Calculated properties

scheelite lutetium orthovanadate by r²SCAN (on a learned potential's structures, which DFT didn't relax again where its forces were small, with any size correction from that potential's own relaxations) → 3D migration barrier of interstitial H 0.622 eV
scheelite-type samarium arsenate by r²SCAN (on a learned potential's structures, which DFT didn't relax again where its forces were small, with any size correction from that potential's own relaxations) → 3D migration barrier of interstitial H 0.437 eV